Crystal & System & Theory & Remark & Result \\
\hline
amorphous phase of In-Ga-Zn-O with 1:4:1 cation stoichiometry & O atom (bonded to 2 In, 1 Ga and 1 Zn; 3.42 Å from the defect) at an O vacancy (charge 0; the missing O was bonded to 2 Ga; nearest metals Ga at 1.7 Å, Ga at 1.7 Å, Zn at 2.7 Å, Ga at 2.9 Å and Zn at 3.1 Å) & DFT (r2SCAN) & such values missed their lab check; a learned potential made the glass & quadrupole coupling C_Q of ¹⁷O -3.31 MHz; field-gradient asymmetry η 0.71 \\
a-InGaO (In:Ga = 1:2) & O atom (bonded to 3 Ga; 3.54 Å from the defect) at an O vacancy (charge +2; the missing O was bonded to 3 Ga; nearest metals Ga at 1.9 Å, Ga at 2.1 Å, Ga at 2.4 Å, Ga at 3.1 Å and In at 3.3 Å) & DFT (r2SCAN) & such values missed their lab check; a learned potential made the glass & quadrupole coupling C_Q of ¹⁷O 4.23 MHz; field-gradient asymmetry η 0.69 \\
amorphous Ga-Zn oxide (Ga:Zn = 5:1) & O atom (bonded to 3 Ga and 1 Zn; 3.89 Å from the defect) at interstitial H (charge -1; as H on metal; nearest metals Ga at 1.5 Å, Ga at 2.7 Å, Ga at 2.8 Å, Ga at 3.2 Å and Zn at 3.4 Å) & LAK on r²SCAN geometries & such values missed their lab check; a learned potential made the glass; usually not the lowest form at this charge; the sign means little, as η is near 1 & quadrupole coupling C_Q of ¹⁷O 2.33 MHz \\
amorphous phase of In-Ga-Zn-O with 2:3:1 cation stoichiometry & O atom (bonded to 2 In and 2 Ga; to 1 In and 2 Ga without the defect; 3.60 Å from the defect) at interstitial H (charge +1; as a hydroxyl; nearest metals Ga at 2.5 Å, Ga at 2.6 Å, Ga at 2.6 Å, Zn at 2.7 Å and In at 2.8 Å) & DFT (r2SCAN) & such values missed their lab check; a learned potential made the glass; the sign means little, as η is near 1 & quadrupole coupling C_Q of ¹⁷O 2.70 MHz; field-gradient asymmetry η 0.95 \\
amorphous Ga-Zn oxide (Ga:Zn = 1:5) & O atom (bonded to 1 Ga and 2 Zn; 3.03 Å from the defect) at an O vacancy (charge +2; the missing O was bonded to 1 Ga and 2 Zn; nearest metals Zn at 1.8 Å, Zn at 1.8 Å, Ga at 2.9 Å, Zn at 3.1 Å and Zn at 3.5 Å) & HSE06 on r²SCAN geometries & such values missed their lab check; a learned potential made the glass & quadrupole coupling C_Q of ¹⁷O 4.51 MHz \\
amorphous phase of In-Ga-Zn-O with 2:1:3 cation stoichiometry & O atom (bonded to 1 In, 1 Ga and 1 Zn; 2.20 Å from the defect) at interstitial H (charge -1; as H on metal; nearest metals Zn at 1.6 Å, Zn at 1.7 Å, Ga at 2.5 Å, Zn at 2.5 Å and Ga at 3.0 Å) & DFT (r2SCAN) & such values missed their lab check; a learned potential made the glass; usually not the lowest form at this charge & quadrupole coupling C_Q of ¹⁷O 6.02 MHz; field-gradient asymmetry η 0.11 \\
amorphous In-Ga oxide (In:Ga = 1:1) & O atom (bonded to 2 In and 2 Ga at 1.88 to 2.43 Å), defect-free, quenched sample 6 & LAK on r²SCAN geometries & such values missed their lab check; a learned potential made the glass & quadrupole coupling C_Q of ¹⁷O -3.70 MHz \\
a-InGaO (In:Ga = 1:5) & O atom (bonded to 1 In and 2 Ga; 3.87 Å from the defect) at interstitial H (charge -1; as H on metal; nearest metals Ga at 1.5 Å, Ga at 2.7 Å, Ga at 2.9 Å, In at 3.2 Å and Ga at 3.3 Å) & LAK on r²SCAN geometries & such values missed their lab check; a learned potential made the glass; usually not the lowest form at this charge; includes a lasting rearrangement of the glass & quadrupole coupling C_Q of ¹⁷O 4.77 MHz \\
amorphous Ga-Zn oxide (Ga:Zn = 1:1) & O atom (bonded to 2 Ga and 1 Zn; 1.90 Å from the defect) at interstitial H (charge +1; as a hydroxyl; nearest metals Zn at 2.4 Å, Zn at 2.4 Å, Zn at 2.6 Å, Ga at 2.7 Å and Zn at 2.7 Å) & DFT (r2SCAN) & such values missed their lab check; a learned potential made the glass; includes a lasting rearrangement of the glass & quadrupole coupling C_Q of ¹⁷O 4.80 MHz; field-gradient asymmetry η 0.54 \\
amorphous phase of In-Ga-Zn-O with 5:1:3 cation stoichiometry & O atom (bonded to 3 In and 1 Zn; 3.10 Å from the defect) at an O vacancy holding one H (charge +1; as H on metal; the missing O was bonded to 3 In and 1 Zn; nearest metals Zn at 1.9 Å, In at 2.1 Å, In at 2.2 Å, In at 2.8 Å and Zn at 3.0 Å) & LAK on r²SCAN geometries & such values missed their lab check; a learned potential made the glass & quadrupole coupling C_Q of ¹⁷O 2.30 MHz \\
a-InZnO (In:Zn = 2:1) & O atom (bonded to 3 In; to 4 In without the defect; 2.46 Å from the defect) at an O vacancy holding one H (charge -1; as H on metal; the missing O was bonded to 4 In; nearest metals In at 2.0 Å, In at 2.2 Å, In at 2.3 Å, In at 2.6 Å and Zn at 3.5 Å) & HSE06 on r²SCAN geometries & such values missed their lab check; a learned potential made the glass; it may ionize in a larger cell; metals trap two of the electrons, and in HSE06 such forms are almost never as stable as charge +1 & quadrupole coupling C_Q of ¹⁷O 4.72 MHz \\
amorphous In-Ga-Zn oxide (In:Ga:Zn = 4:1:1) & O atom (neighbours Ga at 1.82 Å (which has 4 O), In at 2.10 Å (4 O), In at 2.14 Å (5 O); 2.39 Å from the defect) at an O vacancy (charge 0; the missing O was bonded to 2 In and 1 Ga; nearest metals Ga at 1.6 Å, In at 1.8 Å, In at 2.5 Å, In at 3.3 Å and In at 3.5 Å) & DFT (r2SCAN) & such values missed their lab check; a learned potential made the glass & quadrupole coupling C_Q of ¹⁷O 4.80 MHz; field-gradient asymmetry η 0.48 \\
amorphous phase of In-Ga-Zn-O with 2:1:1 cation stoichiometry & O atom (bonded to 2 In, 1 Ga and 1 Zn; 2.62 Å from the defect) at an O vacancy with one H 2.2 Å away (charge -1; as H on metal; the missing O was bonded to 1 In and 2 Ga; the metals nearest to the vacant site are Ga at 1.0 Å, Ga at 1.8 Å, In at 2.7 Å, In at 3.0 Å and Zn at 3.4 Å) & DFT (r2SCAN) & such values missed their lab check; a learned potential made the glass; metals trap two of the electrons, and in HSE06 such forms are almost never as stable as charge +1; the sign means little, as η is near 1 & quadrupole coupling C_Q of ¹⁷O 2.57 MHz; field-gradient asymmetry η 0.92 \\
a-InZnO (In:Zn = 1:2) & O atom (bonded to 2 In and 2 Zn; 3.49 Å from the defect) at interstitial H (charge -1; as H on metal; nearest metals Zn at 1.7 Å, Zn at 1.8 Å, In at 2.9 Å, Zn at 3.0 Å and Zn at 3.2 Å) & DFT (r2SCAN) & such values missed their lab check; a learned potential made the glass; usually not the lowest form at this charge & quadrupole coupling C_Q of ¹⁷O -1.22 MHz; field-gradient asymmetry η 0.73 \\
amorphous phase of In-Ga-Zn-O with 1:2:1 cation stoichiometry & O atom (bonded to 1 In and 2 Ga; to 2 In and 2 Ga without the defect; 3.60 Å from the defect) at interstitial H (charge +1; as a hydroxyl; nearest metals Ga at 2.4 Å, Ga at 2.5 Å, Zn at 2.9 Å, In at 3.1 Å and Ga at 3.2 Å) & DFT (r2SCAN) & such values missed their lab check; a learned potential made the glass & quadrupole coupling C_Q of ¹⁷O 3.64 MHz; field-gradient asymmetry η 0.88 \\
amorphous phase of In-Ga-Zn-O with 1:3:6 cation stoichiometry & O atom (bonded to 1 In, 1 Ga and 2 Zn; 2.84 Å from the defect) at an O vacancy (charge 0; the missing O was bonded to 1 In, 1 Ga and 2 Zn; nearest metals Zn at 1.6 Å, Zn at 1.7 Å, In at 2.2 Å, Ga at 2.4 Å and Zn at 2.8 Å) & DFT (r2SCAN) & such values missed their lab check; a learned potential made the glass; the sign means little, as η is near 1 & quadrupole coupling C_Q of ¹⁷O -4.94 MHz; field-gradient asymmetry η 1 \\